Q: What does DFT (r2SCAN) give for an O atom (bonded to 2 Ga and 1 Zn; to 3 Ga and 1 Zn without the defect; 3.39 Å from the defect) at an O vacancy (charge +2; the missing O was bonded to 2 Ga and 1 Zn; nearest metals Ga at 1.8 Å, Zn at 2.0 Å, Ga at 2.1 Å, Ga at 3.3 Å and Ga at 3.7 Å) in low-density amorphous InGaZnO₄ (5.53 g/cm³) (remark: such values missed their lab check; a learned potential made the glass)?
A: The ¹⁷O quadrupolar coupling constant C_Q is 5.18 MHz and the asymmetry parameter η of the electric field gradient tensor is 0.23.